Computed values

Crystal	Space group	Case	Functional	Remark	Result
non-crystalline Ta2O5 with 4.7 surface OH groups per square nanometer	-	reaction [C5H7O2]* + Hf(NMe2)4 → NMe2* + [C5H7O2]Hf(NMe2)3* (Hf(NMe2)4 = tetrakis(dimethylamido)hafnium) at a full inhibitor layer of acetylacetone (enol) (bound by Hacac + OH* → C5H7O2* + H2O; 3.1 per nm²), less one molecule per cell,, surface cell area 1.27 nm²	r2SCAN+rVV10	not checked against measurements; from a constrained structure, not a true saddle; one patch of a glass that a learned potential made; the slab has a lower form	transition-state energy relative to the separated reactants -0.98 eV
Si(111), with one H on each top Si atom	-	etch step (*Si)GeCl3 + HF(g) → *SiH + GeCl3F(g) (HF breaking the last Ge-Si back bond), 1.15 nm² cell	ωB97M-V//r2SCAN+rVV10 with a CCSD(T) cluster correction	not checked against measurements	adsorption energy of the unreacted molecule (negative = exothermic) -0.21 eV; energy of reaction between the separated reactants and the separated products 0.38 eV; ΔE from separated reactants to adsorbed products, prior to desorption 0.09 eV; energy of the desorbed gaseous product relative to its adsorbed state 0.29 eV
C49 TiSi2	-	-	RPBE + Boltzmann transport	the same calculation in r2SCAN missed its lab check	phonon-limited electrical resistivity along a at 373 K 20.2 uOhm cm; phonon-limited electrical resistivity along b at 373 K 52.0 uOhm cm; phonon-limited electrical resistivity along c at 373 K 19.3 uOhm cm; phonon-limited electrical resistivity at 373 K, averaged over directions 24.9 uOhm cm
Al1 Ni1	#221	free-standing wire, 0.47 nm across and running along [110],, longitudinal transport at 300 K, one 6-atom Al3Ni3 unit per period	RPBE on rescaled r2SCAN geometries	not checked against measurements; functionals differ widely on its moments; its moments gain little, and may vanish with more k-points	ballistic conductance for a Fermi level shift of -0.2 eV 2.88 G₀; ballistic conductance for a Fermi level shift of -0.1 eV 2.33 G₀; ballistic conductance for a Fermi level shift of +0.1 eV 4.07 G₀; ballistic conductance for a Fermi level shift of +0.2 eV 4.13 G₀
non-crystalline HfO2 with 6.7 surface OH groups per square nanometer	-	reaction O-[C4H12NSi]* + Hf(MeCp)2Me(OMe) → O-Hf(MeCp)2(OMe)* + [C4H12NSi]Me (Hf(MeCp)2Me(OMe) = methoxo(methyl)bis(methylcyclopentadienyl)hafnium) at a full inhibitor layer of bis(dimethylamino)dimethylsilane (bound by SiMe2(NMe2)2 + H* → SiC4H12N* + C2H7N; 1.7 per nm²), in-plane cell area 1.19 nm², pressure of the gas 10 Pa	transition-state theory on HSE06-D3(BJ)//r2SCAN+rVV10	not checked against measurements; from a constrained structure, not a true saddle; one patch of a glass that a learned potential made; other bonds change too; the final products' energy is unknown; with estimated vibrations	log10 of the site-normalized net reaction rate in s⁻¹ at 150 °C, with competing channels neglected -43.3; log10 of the site-normalized net reaction rate in s⁻¹ at 250 °C, with competing channels neglected -35.8; log10 of the site-normalized net reaction rate in s⁻¹ at 350 °C, with competing channels neglected -30.7
ZrSi	Cmcm	0.2 at.% excess Zr	PBEsol + transition-state theory with r2SCAN vibrations	the same calculation in r2SCAN missed its lab check on diffusion in compounds; a lower path may exist	Ea(Df.u., ∥ c, 300 °C) for net transport of whole formula units, non-tracer 2.53 eV; log10 Dc of whole formula units (Dc in cm²/s, net transport along c, not tracer) at 100 °C -37.7; log10 Dc of whole formula units (Dc in cm²/s, net transport along c, not tracer) at 300 °C -25.7; log10 Dc of whole formula units (Dc in cm²/s, net transport along c, not tracer) at 400 °C -22.4
non-crystalline SiO2 carrying 4.1 OH per nm² of surface	-	C atom (in a molecule with no bond to the surface; bonded to 2 C; one of 2 alike) of intact adsorbed 3-hexyne, surface concentration Γ = 0.69 nm⁻²	r2SCAN ΔSCF on r2SCAN+rVV10 geometries	not checked against measurements; one small patch, and a learned potential made the glass; the surface is metastable, as it has a lower form	core-level C 1s binding-energy shift (relative to C bonded to 2 C in gaseous hexyne) 0.56 eV; initial-state part of the C 1s shift (relative to C bonded to 2 C in gaseous hexyne) 1.36 eV; final-state (screening) part of the C 1s shift (relative to C bonded to 2 C in gaseous hexyne) -0.80 eV
glassy InGaZnO4	-	O atom (bonded to 2 In and 1 Ga; 3.69 Å from the defect) at interstitial H (charge +1; as a hydroxyl; nearest metals Ga at 2.5 Å, Zn at 2.5 Å, Zn at 2.7 Å, Ga at 2.7 Å and Ga at 2.8 Å)	r2SCAN	not checked against measurements; a learned potential made the glass; includes a lasting rearrangement of the glass; without the cell's charged background, about 0.2 eV higher per unit of positive charge; with the core hole its sign may differ	initial-state contribution to the O 1s binding energy shift from the average over O atoms in the defect-free film 0.01 eV; O 1s binding energy shift in the initial-state approximation, relative to the same atom without the defect 0.48 eV
HfZrO4	Pc	Al on Zr's site next to interstitial H, polar orthorhombic phase, Hf and Zr in alternate (001) planes, charge -2, atom: O with 1 Al at 2.00 Å, 2 Hf at 2.10 to 2.24 Å and 1 Zr at 2.39 Å, 2.0 Å from the defect	r2SCAN ΔSCF	such values missed their lab check	oxygen 1s core-electron binding energy minus its value at the same site in the defect-free lattice -0.54 eV; O 1s binding energy minus its site-averaged value in the defect-free lattice -0.32 eV; initial-state component of the oxygen 1s XPS chemical shift, referenced to the same crystallographic site in the defect-free host -0.61 eV; core-hole screening component of the oxygen 1s XPS chemical shift vs. the same crystallographic site in the defect-free crystal 0.07 eV
reaction Al(CH3)2Cl* → Al(CH3)2* + Cl* on Al-terminated γ-TiAl(110) precovered with 8.8 Cl per nm²	-	supercell area of 1.37 nm²	rev-vdW-DF2	the barrier may be far too high, as the path may not begin at the reactant's lowest pose; the surface itself rearranges; counts from the reactant's rearranged layer; the search may have missed a lower arrangement of the layer; may include a further rebuilding of the surface; the layer is metastable; getting through the layer probably has a higher barrier	dTS(Al-Cl), breaking bond 2.94 angstrom; magnitude of the imaginary frequency at the transition state in the rigid-slab approximation 73 cm^-1; net Bader charge on the adsorbate in the activated complex -1.06 e; ZPE difference between transition state and initial state 0.03 eV
amorphous In-Ga-Zn oxide (In:Ga:Zn = 1:1:2)	-	Zn atom (bonded to 4 O; 3.81 Å from the defect) at an O vacancy holding one H (charge -1; as H on metal; the missing O was bonded to 3 In and 1 Zn; nearest metals Zn at 1.9 Å, In at 2.2 Å, In at 2.6 Å, In at 3.1 Å and Zn at 3.7 Å)	r2SCAN	such values missed their lab check; a learned potential made the glass; metals trap two of the electrons, and in HSE06 such forms are almost never as stable as charge +1; includes a lasting rearrangement of the glass	⁶⁷Zn quadrupolar coupling constant C_Q -14.5 MHz; ηQ 0.71
fcc Cu	-	Ta–vacancy pair (TaCu–VCu), in the lowest-lying minimum on its diffusion path	RPBE	a rival form or path lies close; the same calculation in PBEsol missed its lab check	lowest eigenvalue of the elastic dipole tensor (positive for lattice expansion) -0.3 eV; intermediate eigenvalue of the elastic dipole tensor (positive for lattice expansion) 2.1 eV; maximum eigenvalue of the elastic dipole tensor Pij (positive = expansive) 3.2 eV